Computed values

## surface-bound CoO(MeNC(Me)NMe) on Co(0001), Me-amd: N,N'-dimethylacetamidinate
rev-vdW-DF2 results
remark: this method missed its lab check
formation energy referenced to solid Co and gas-phase CH4, NH3, H2O and H2: 3.66 eV